First-principles data

Q: What does HSE06-D3(BJ)//r2SCAN+rVV10 give for the reaction SiH2Br2(g) → SiH2Br* + Br* (dissociative adsorption) at two bonded surface atoms (bare Si and bare Si) on otherwise H-terminated Si(110) (1.25 nm² supercell) (remark: r2SCAN+rVV10 missed its lab check on barriers)?
A: The energy barrier relative to the adsorbed reactants is 0.00 eV, the energy of the transition state with respect to the infinitely separated reactants is -0.69 eV, the reverse activation energy is 2.10 eV and the overall barrier height, max(E_j − E_i) over all states i and later states j is 0.00 eV.

Q: What does HSE06-D3(BJ)//r2SCAN+rVV10 give for the reaction O-H* + MoOF4 → O-MoOF3* + HF on amorphous SiO2 film surface with an areal OH density of 4.1/nm² (1.45 nm² supercell) (remark: r2SCAN+rVV10 missed its lab check on barriers; one patch of a glass that a learned potential made; the slab has a lower form)?
A: The activation energy from the adsorbed state is 0.48 eV and the apparent activation energy relative to the separated reactants is -0.51 eV.